| formula | method | result |
|---|---|---|
| Al substituting for Ge in the amorphous layer at the Ti₀.₅₀(Si,Ge)0.50/Si₀.₅Ge₀.₅ interface (site 3, coordinated by 4 Ti, 2 Ge and 1 Si, sample 4) | HSE06 with spin–orbit coupling | segregation energy from the bulk -0.62 eV; shift of the electron barrier 0.0624 eV |
| Si₀.₅Ge₀.₅ contacted by amorphous Ti₀.₅₀(Si,Ge)0.50 (wide sample 3) with Ga in place of Ge at site 5 of plane 5 (neighboring atoms: 3 Ge, 1 Si) | r2SCAN (VASP, relaxed, force limit: 0.01) | segregation energy from the bulk -0.237 eV; shift of the electron barrier 0.337 eV; volume added by the dopant -1.10 Å³ |
| In at film void site 1 (neighbors Ti ×2, Si ×9) in a-Ti₀.₅₀Si₀.₅₀/Si contact stack sample #4 | r2SCAN (VASP, relaxed, spin orbit: False) | segregation energy from the bulk -0.693 eV; shift of the electron barrier 0.00118 eV; volume added by the dopant 12.8 Å³ |
| Sb_Ge at film site 4 of the a-Ti₀.₅₀(Si,Ge)0.50/Si₀.₅Ge₀.₅ contact (wide sample 8, neighbors: 1 Ti, 3 Ge, 1 Si) | r2SCAN (VASP, relaxed, spin orbit: False) | segregation energy from the bulk -1.43 eV; shift of the electron barrier -0.0462 eV; volume added by the dopant 8.77 Å³ |
| amorphous Ti₀.₃₃(Si,Ge)0.67 contact to Si₀.₅Ge₀.₅ with P replacing Ge at film site 6 (neighbors: 6 Ti + 2 Si, sample 4) | PET-MAD (a learned potential, unrelaxed) | segregation energy from the bulk -0.889 eV |
| sulfur dopant occupying germanium site 4 in atomic plane 1, surrounded by 3 Ti, 2 Ge and 1 Si atoms, in sample 22 of the interface between Si₀.₅Ge₀.₅ and amorphous Ti₀.₅₀(Si,Ge)0.50 | r2SCAN (VASP, relaxed) | segregation energy from the bulk -1.78 eV; shift of the electron barrier -0.0984 eV; volume added by the dopant 4.15 Å³ |
| boron replacing silicon at site 2, surrounded by 2 Ti, 3 Ge and 2 Si, in an amorphous Ti₀.₅₀(Si,Ge)0.50 film contacting Si₀.₅Ge₀.₅ (sample 1) | r2SCAN (VASP, relaxed) | segregation energy from the bulk -0.468 eV; shift of the electron barrier 0.153 eV; volume added by the dopant -7.37 Å³ |
| Al-on-Si substitution with 6 Ti and 2 Si neighbours in the film of the a-Ti₀.₅₀Si₀.₅₀-on-Si contact (site 5, sample 6) | HSE06 with spin–orbit coupling | segregation energy from the bulk -0.618 eV; shift of the electron barrier 0.0408 eV |